PBEsol on r²SCAN geometries gives Os replacing Ir in IrO<sub>2</sub> (iridium oxide) (P4<sub>2</sub>/mnm, no. 136) (chemical-potential range limited by precipitation of the pure elements or by vacancies forming spontaneously, without other compounds as competing phases) (remark: not checked against measurements) a dissolution energy of Os from bulk Os (Ir-rich) of -0.50 eV and a dissolution energy of Os from bulk Os (O-rich) of -3.16 eV. PBEsol on r²SCAN geometries predicts that Mn replacing Rh in RhAl (rhodium aluminide) (Pm-3m, no. 221) (chemical-potential range limited by precipitation of the pure elements or by vacancies forming spontaneously, without other compounds as competing phases) (remark: not checked against measurements) has a dissolution energy of Mn from bulk Mn (Rh-rich) of 1.55 eV and a dissolution energy of Mn from bulk Mn (Al-rich) of -0.39 eV. PBEsol on rescaled r²SCAN geometries gives the bound Br–vacancy pair, with the vacancy on the C site, in WC (tungsten carbide) (P-6m2, no. 187) (Br coordinated by 6 W and 8 C, vacancy formation energy included, Br from HBr releasing H<sub>2</sub>, removed C referenced to elemental C) (remark: not checked against measurements) a heat of solution without zero-point correction of 5.96 eV and an impurity solution energy after r2SCAN zero-point correction of 5.99 eV. DFT-r2SCAN gives interstitial Cr in Pd2Si (P-62m) (remark: not checked against measurements) a solution energy of Cr relative to bulk Cr of 1.08 eV. DFT-r2SCAN gives V on Mo's site in MoN (Pnma) (rich limits set by the pure elements or spontaneous vacancies, ignoring other compounds) (remark: not checked against measurements; the perfect host can distort, which makes this less sure) a dissolution energy of V from bulk V (Mo-rich) of -1.35 eV and a dissolution energy of V from bulk V (N-rich) of -2.37 eV. RPBE on rescaled r²SCAN geometries predicts that the bound O–vacancy pair, with the vacancy on the Al site, in Ti<sub>2</sub>AlN (P6<sub>3</sub>/mmc, no. 194) (oxygen absorbed from gaseous O<sub>2</sub> at a site bordered by 3 Ti, counting the cost of creating the vacancy by moving one Al to its elemental phase) (remark: not checked against measurements) has a heat of solution without zero-point correction of -0.82 eV and an impurity solution energy after r2SCAN zero-point correction of -0.79 eV. optB86b-vdW on r²SCAN geometries gives Ni replacing Al in ScAl (Pm-3m, no. 221) (chemical-potential range limited by precipitation of the pure elements or by vacancies forming spontaneously, without other compounds as competing phases) (remark: not checked against measurements) a dissolution energy of Ni from bulk Ni (Sc-rich) of -0.71 eV and a dissolution energy of Ni from bulk Ni (Al-rich) of 0.24 eV. optB86b-vdW on r²SCAN geometries predicts that Os on V's site in VN (P-6m2) (rich limits set by the pure elements or spontaneous vacancies, ignoring other compounds) (remark: not checked against measurements) has a dissolution energy of Os from bulk Os (V-rich) of 3.72 eV and a dissolution energy of Os from bulk Os (N-rich) of 0.99 eV. PBEsol on r²SCAN geometries gives an added Sn atom in a-Ta<sub>40</sub>W<sub>35</sub>Si<sub>25</sub> (initially placed in the largest voids and relaxed, averaged over sites) (remark: not checked against measurements; a learned potential made the glass; an estimate, as the glass settled further at some sites) a solution energy referenced to bulk Sn of 1.75 eV. r²SCAN+rVV10 gives one triplet O2 molecule in Si<sub>52</sub>N<sub>56</sub>H<sub>16</sub> model of Si-rich a-SiN:H with 13% hydrogen content (energetically preferred site in one glass model, centered 2.16 Å from the nearest atom of the unperturbed network, closest approach O–H at 2.08 Å) (remark: not checked against measurements; the glass is a bond-switching model; the search can miss sites where the gas takes an electron or reacts) an incorporation energy E<sub>inc</sub> (free-gas reference, negative means bound) of -0.09 eV and a solution-energy zero-point correction ΔE<sub>ZPE</sub> of 0.04 eV. RPBE on r²SCAN geometries predicts that Mg on W's site in W2C (P-31m) (remark: not checked against measurements) has a defect formation energy of dissolved Mg, chemical potentials fixed by bulk Mg and bulk W of 0.20 eV. DD-PBE0 on r²SCAN geometries predicts that an added Co atom in a-Zn<sub>2</sub>SiO<sub>4</sub> (defect charge +3, E<sub>F</sub> at mid-gap, mean over cells (lowest-energy site in each)) (remark: not checked against measurements; a learned potential made the glass) has an E<sub>sol</sub> (ref. free Co atom) of -3.93 eV. DFT-r2SCAN gives V on Nb's site in Nb2N (P-31m) (remark: not checked against measurements) a defect formation energy of dissolved V, chemical potentials fixed by bulk V and bulk Nb of 0.33 eV. DFT-r2SCAN predicts that V on Mo's site in Mo3Si (Pm-3n) (remark: not checked against measurements) has a defect formation energy of dissolved V, chemical potentials fixed by bulk V and bulk Mo of -0.58 eV. PBEsol on r²SCAN geometries predicts that In replacing Ta in TaC (tantalum carbide) (Fm-3m, no. 225) (chemical-potential range limited by precipitation of the pure elements or by vacancies forming spontaneously, without other compounds as competing phases) (remark: not checked against measurements) has a dissolution energy of In from bulk In (Ta-rich) of 4.35 eV and a dissolution energy of In from bulk In (C-rich) of 3.92 eV. RPBE on rescaled r²SCAN geometries predicts that F at an interstitial site in Ti<sub>2</sub>AlC (P6<sub>3</sub>/mmc, no. 194) (F incorporated from HF with loss of H<sub>2</sub>, at its preferred site coordinated to 3 Al and 2 Ti) (remark: not checked against measurements) has a heat of solution without zero-point correction of 0.12 eV and an impurity solution energy after r2SCAN zero-point correction of 0.05 eV. PBEsol on r²SCAN geometries predicts that Bi replacing Ni in Ni<sub>2</sub>Si (dinickel silicide) (Pnma, no. 62) (most stable of the symmetry-inequivalent sites, chemical-potential limits from the pure elements or the onset of spontaneous vacancies, other compounds neglected) (remark: not checked against measurements) has a dissolution energy of Bi from bulk Bi (Ni-rich) of 5.53 eV and a dissolution energy of Bi from bulk Bi (Si-rich) of 4.59 eV. RPBE on r²SCAN geometries predicts that an extra P atom in amorphous Ru50Ti50 (relaxed from the largest voids, mean over sites) (remark: not checked against measurements; a learned potential made the glass; the glass settled further at some sites) has a solution energy referenced to bulk P of -1.87 eV and a solution energy at the saddle point of the lowest-barrier hop, relative to bulk P of -0.98 eV. RPBE on r²SCAN geometries predicts that Y replacing Al in PtAl<sub>2</sub> (platinum dialuminide) (Fm-3m, no. 225) (remark: not checked against measurements; may not be converged with the cell's size) has a defect formation energy of dissolved Y, chemical potentials fixed by bulk Y and bulk Al of 0.49 eV. DFT-r2SCAN gives an extra Sb atom in PSG with P:Si = 1:8 (defect charge -1, E<sub>F</sub> at mid-gap, mean over cells (lowest-energy site in each)) (remark: not checked against measurements; the glass is a bond-switching model) a solution energy referenced to bulk Sb of 3.71 eV and an E<sub>sol</sub> (ref. free Sb atom) of 1.17 eV. PBEsol on r²SCAN geometries predicts that Mg on Ni's site in Ni2Al3 (P-3m1) (rich limits set by the pure elements or spontaneous vacancies, ignoring other compounds) (remark: not checked against measurements) has a dissolution energy of Mg from bulk Mg (Ni-rich) of 2.69 eV and a dissolution energy of Mg from bulk Mg (Al-rich) of 1.13 eV. PBEsol on rescaled r²SCAN geometries predicts that C at a vacancy trap site in Ta (tantalum) (P4<sub>2</sub>/mnm, no. 136) (the lowest of the inequivalent Ta sites, C next to 7 Ta, host Ta displaced off the lattice sites, including the vacancy's formation, C taken from diamond) (remark: not checked against measurements) has a heat of solution without zero-point correction of 1.95 eV. DFT-r2SCAN predicts that an extra Fe atom in organosilicate glass (SiCOH) with one methyl group to each Si (charge +2, Fermi level at mid-gap, mean over cells' lowest sites) (remark: not checked against measurements; the glass is a bond-switching model) has a solution energy referenced to bulk Fe of 4.44 eV and an E<sub>sol</sub> (ref. free Fe atom) of -0.18 eV. DFT-r2SCAN predicts that an added Mn atom in a-HfSiO<sub>4</sub> (defect charge +4, E<sub>F</sub> at mid-gap, mean over cells (lowest-energy site in each)) (remark: not checked against measurements; a learned potential made the glass; charge or spin leaves the guest in some cells) has a solution energy referenced to bulk Mn of 3.53 eV and an E<sub>sol</sub> (ref. free Mn atom) of 0.31 eV.